Simulation summary

When AuGaTe2 (P1) is calculated with r2SCAN+rVV10 shifted to the HSE06 gap, the calculated offset of the absorption onset above the band gap is 0.62 eV, the photon energy hν at the 10 per micron onset of direct absorption is 2.03 eV, the linear absorption coefficient (direct transitions, 589 nm) is 14 per μm and the limiting efficiency of a 0.5-micrometre-thick solar cell based on the direct absorption spectrum is 15.2 %.